- Li₂Ta₃N₅(100) surface in C2/m, 9.7-Å-thick slab: r2SCAN nearest-neighbor distance averaged over all atoms 2.019 Å, film thickness (nucleus to nucleus) 8.938 Å, shortest nearest-neighbor distance 1.832 Å
- YTlGeBr₆(112̄0) surface in P312, 7.2-Å-thick slab: HSE06 nearest-neighbor distance averaged over all atoms 2.673 Å, film thickness (nucleus to nucleus) 6.483 Å, shortest nearest-neighbor distance 2.442 Å
- FeCoNi(110) surface in P4/mmm, 5.2-Å-thick slab: r2SCAN nearest-neighbor distance averaged over all atoms 2.444 Å, film thickness (nucleus to nucleus) 3.588 Å, shortest nearest-neighbor distance 2.418 Å
- IrPt₂S₆ in C2/m, atomically thin sheet, thickness of 2 layers: r2SCAN+D3(BJ) nearest-neighbor distance averaged over all atoms 2.368 Å, z_max − z_min of the atomic positions 7.802 Å, average interlayer distance d 5.302 Å
- In₄HgSe₃(110) surface in Pmn2₁, 12.0-Å-thick slab: r2SCAN nearest-neighbor distance averaged over all atoms 2.703 Å, film thickness (nucleus to nucleus) 10.84 Å, shortest nearest-neighbor distance 2.568 Å
- PrIrGe(010) surface in Pnma, 4.4-Å-thick slab: PBEsol nearest-neighbor distance averaged over all atoms 2.526 Å, film thickness (nucleus to nucleus) 2.715 Å, shortest nearest-neighbor distance 2.460 Å
- Cu₂HfSe₂Te(110) surface in C2/m, 7.7-Å-thick slab: HSE06 nearest-neighbor distance averaged over all atoms 2.433 Å, film thickness (nucleus to nucleus) 8.162 Å, shortest nearest-neighbor distance 2.359 Å
- La₄AgAl(110) surface in P4/mmm, 5.4-Å-thick slab: r2SCAN nearest-neighbor distance averaged over all atoms 3.150 Å, film thickness (nucleus to nucleus) 3.019 Å, shortest nearest-neighbor distance 3.079 Å
- Ta₅Ru(110) surface in P4/mmm, 6.8-Å-thick slab: r2SCAN nearest-neighbor distance averaged over all atoms 2.727 Å, film thickness (nucleus to nucleus) 4.599 Å, shortest nearest-neighbor distance 2.586 Å
- CeRuSn(001) surface in C2/m, 14.4-Å-thick slab: r2SCAN nearest-neighbor distance averaged over all atoms 2.382 Å, film thickness (nucleus to nucleus) 12.69 Å, shortest nearest-neighbor distance 2.139 Å
- NiCu₅(112̄0) surface in P3̄m1, 6.3-Å-thick slab: r2SCAN nearest-neighbor distance averaged over all atoms 2.435 Å, film thickness (nucleus to nucleus) 4.908 Å, shortest nearest-neighbor distance 2.330 Å
- Sc₅SbSe₅(100) surface in C2/m, 11.5-Å-thick slab: r2SCAN nearest-neighbor distance averaged over all atoms 2.643 Å, film thickness (nucleus to nucleus) 10.14 Å, shortest nearest-neighbor distance 2.556 Å
- TiTaAl₂C₄(010) surface in C2/m, 4.6-Å-thick slab: r2SCAN nearest-neighbor distance averaged over all atoms 2.108 Å, film thickness (nucleus to nucleus) 3.220 Å, shortest nearest-neighbor distance 2.043 Å
- Ca₂CdBi₂(100) surface in Cmc2₁, 9.5-Å-thick slab: PBEsol nearest-neighbor distance averaged over all atoms 2.991 Å, film thickness (nucleus to nucleus) 7.737 Å, shortest nearest-neighbor distance 2.869 Å
- Cu₄ZrS₄(001) surface in I4̄2m, 5.3-Å-thick slab: HSE06 nearest-neighbor distance averaged over all atoms 2.219 Å, film thickness (nucleus to nucleus) 2.941 Å, shortest nearest-neighbor distance 2.112 Å
- Mg₂Y₆C(001) surface in C2/m, 11.4-Å-thick slab: PBEsol nearest-neighbor distance averaged over all atoms 2.614 Å, film thickness (nucleus to nucleus) 8.576 Å, shortest nearest-neighbor distance 2.383 Å
- FeCoAl2, (110) film, about 8 Å thick, with Pt for the outermost Co: PBEsol nearest-neighbor distance averaged over all atoms 2.437 Å, z_max − z_min of the atomic positions 6.371 Å, shortest interatomic distance between a substituted site and the remainder of the film 2.491 Å
- Pt₃In₂Sb(010) surface in Cmcm, 3.5-Å-thick slab: r2SCAN nearest-neighbor distance averaged over all atoms 2.647 Å, film thickness (nucleus to nucleus) 2.964 Å, shortest nearest-neighbor distance 2.607 Å
- CrMnAl₂, thin film exposing the (110) face, about 10 Å thick, with gallium in place of the outermost aluminum: PBEsol (remark: doubtful) nearest-neighbor distance averaged over all atoms 2.399 Å, z_max − z_min of the atomic positions 8.840 Å, shortest interatomic distance between a substituted site and the remainder of the film 2.584 Å
- ordered PbSnSe₀.₅Te₁.₅(101̄0) surface in R3̄m, 5.1-Å-thick slab: PBEsol nearest-neighbor distance averaged over all atoms 2.896 Å, film thickness (nucleus to nucleus) 4.835 Å, shortest nearest-neighbor distance 2.658 Å
- CoGaGe, thin film exposing the (110) face, slab thickness of about 10 Å, indexed in the ordered cell, Co atoms nearest the surface replaced with Fe: PBEsol nearest-neighbor distance averaged over all atoms 2.403 Å, z_max − z_min of the atomic positions 7.986 Å, shortest interatomic distance between a substituted site and the remainder of the film 2.392 Å
- LaNiGe₂(001) surface in Pnma, 10.5-Å-thick slab: r2SCAN nearest-neighbor distance averaged over all atoms 2.527 Å, film thickness (nucleus to nucleus) 8.937 Å, shortest nearest-neighbor distance 2.253 Å
- ScTiCo2 in P4/mmm, (110) surface, 6.3 Å film: r2SCAN (remark: doubtful) nearest-neighbor distance averaged over all atoms 2.532 Å, film thickness (nucleus to nucleus) 4.644 Å, shortest nearest-neighbor distance 2.437 Å
- Cu₄Al(101) surface in I4/m, 9.2-Å-thick slab: r2SCAN nearest-neighbor distance averaged over all atoms 2.473 Å, film thickness (nucleus to nucleus) 8.204 Å, shortest nearest-neighbor distance 2.428 Å
- TiIrZnGa(110) surface in F4̄3m, 8.6-Å-thick slab: r2SCAN nearest-neighbor distance averaged over all atoms 2.540 Å, film thickness (nucleus to nucleus) 7.734 Å, shortest nearest-neighbor distance 2.462 Å
- Ni₄S, thin film exposing the (001) face, about 10 Å thick, with manganese in place of the outermost nickel: PBEsol nearest-neighbor distance averaged over all atoms 2.161 Å, z_max − z_min of the atomic positions 9.110 Å, shortest interatomic distance between a substituted site and the remainder of the film 2.184 Å
- ordered HgSe₀.₅Te₀.₅(110) surface in I4̄2d, 6.7-Å-thick slab: r2SCAN nearest-neighbor distance averaged over all atoms 2.671 Å, film thickness (nucleus to nucleus) 5.113 Å, shortest nearest-neighbor distance 2.611 Å
- Ta₆RhPt₅(001) surface in Immm, 5.9-Å-thick slab: r2SCAN nearest-neighbor distance averaged over all atoms 2.755 Å, film thickness (nucleus to nucleus) 3.844 Å, shortest nearest-neighbor distance 2.740 Å
- Au₈Sb, thin film exposing the (110) face, about 13 Å thick, with palladium in place of the outermost gold: PBEsol nearest-neighbor distance averaged over all atoms 2.716 Å, z_max − z_min of the atomic positions 10.04 Å, shortest interatomic distance between a substituted site and the remainder of the film 2.579 Å
- Ca₃Cu₄Si₂(010) surface in C2/m, 6.0-Å-thick slab: r2SCAN nearest-neighbor distance averaged over all atoms 2.522 Å, film thickness (nucleus to nucleus) 4.275 Å, shortest nearest-neighbor distance 2.266 Å
- SrY₄Se₅(100) surface in C2/m, 11.8-Å-thick slab: r2SCAN nearest-neighbor distance averaged over all atoms 2.835 Å, film thickness (nucleus to nucleus) 12.03 Å, shortest nearest-neighbor distance 2.730 Å
- Sc2Rh3Ga in P-3m1, (10-10) surface, 11.4 Å film: r2SCAN nearest-neighbor distance averaged over all atoms 2.609 Å, film thickness (nucleus to nucleus) 10.23 Å, shortest nearest-neighbor distance 2.526 Å